Computed values

LiMg2Ni3H9 (P-3m1)
functional: mBEEF
remark: doubtful: it includes the strain energy of another functional's geometry
mixing energy relative to LiNiH3 and MgNiH3 in the Pm-3m structure: -20.33 meV/atom

Li2MgNi3H9 (P-3m1)
functional: mBEEF
remark: doubtful: it includes the strain energy of another functional's geometry
mixing energy relative to LiNiH3 and MgNiH3 in the Pm-3m structure: -21.52 meV/atom